Calculations on Mo at the Ru(0001)/Si-terminated 3C-SiC(111) coincidence interface (one solute atom per 0.76 nm², matched at 4:3 surface cells, rotated by 30°, SiC strained by 1.4% and 1.4%) with r²SCAN (remark: not checked against measurements; an idealized interface, with no sites tried inside the SiC; includes a transfer of charge that parted faces wouldn't have) yield a free-surface segregation energy, solute on the SiC fracture surface, referenced to a substitutional site in bulk ruthenium (negative if bound) of 1.48 eV.
Calculations on W at the Ru(0001)/TiN(001) coincidence interface (one solute atom per 1.01 nm², matched at 16:11 surface cells, rotated by 4.3°, TiN strained by 3.1% and -0.2%) with r²SCAN (remark: not checked against measurements; an idealized interface, with no sites tried inside the TiN) yield a solute segregation energy to the free Ru fracture surface relative to a substitutional site in bulk Ru (negative if bound) of -0.46 eV.
Calculations on Mn solute at the Σ7(21-30)[0001] STGB in hcp Ru (one solute atom per 0.61 nm²) with r²SCAN (remark: not checked against measurements; the host has moments that may be an artifact) yield a surface binding energy of the solute relative to a substitutional site in bulk Ru, negative for binding, for the site inherited from the cleaved boundary of -1.00 eV.
Calculations on W at the coincidence interface of Ru(0001) with Al-terminated α-Al2O3(0001) (one solute atom per 0.76 nm², matched at 3:1 surface cells, rotated by 30°, Al2O3 strained by -1.6% and -1.6%) with r²SCAN (remark: not checked against measurements; an idealized interface, with no sites tried inside the Al2O3; the cell's two interfaces act on each other across the thin layer) yield a solute segregation energy to the free Ru fracture surface relative to a substitutional site in bulk Ru (negative if bound) of -0.36 eV.
Calculations on W at the coincidence interface between Ru(0001) and β-Si3N4(0001) (one solute atom per 1.58 nm², matched at 25:3 surface cells, rotated by 30°, Si3N4 strained by 2.6% and 2.6%) with r²SCAN (remark: not checked against measurements; an idealized interface, with no sites tried inside the Si3N4; may not be fully relaxed) yield a solute segregation energy to the free Ru fracture surface relative to a substitutional site in bulk Ru (negative if bound) of -0.46 eV.
With r²SCAN, we obtain for Si at the Ru(0001)/N-terminated wurtzite AlN(000-1) coincidence interface (one solute atom per 0.76 nm², matched at 4:3 surface cells, rotated by 30°, AlN strained by 0.5% and 0.5%) (remark: not checked against measurements; an idealized interface, with no sites tried inside the AlN; includes a transfer of charge that parted faces wouldn't have) a free-surface segregation energy, solute on the AlN fracture surface, referenced to a substitutional site in bulk ruthenium (negative if bound) of -2.75 eV.
With r²SCAN, we obtain for phosphorus at the coincidence-lattice interface between Ru(0001) and the Ta-terminated (0001) face of WC-type TaN (one solute atom per 1.01 nm², matched at 16:13 surface cells, rotated by 13.9°, TaN strained by 2.2% and 2.2%) (remark: not checked against measurements; an idealized interface, with no sites tried inside the TaN; the host has moments that may be an artifact; the conductor would break within itself first) a free-surface segregation energy, solute on the TaN fracture surface, referenced to a substitutional site in bulk ruthenium (negative if bound) of -3.18 eV.